Simulation summary

rev-vdW-DF2//r2SCAN+rVV10 gives Al(NMe2)3 adsorbed on bare monoclinic ZrO2(-111) (coverage 0.75 × 10¹⁴ cm⁻², molecular state) (remark: not checked against measurements; counts from the monomer, though the vapour can be largely dimers) a ΔE_ads (negative means binding) of -3.54 eV.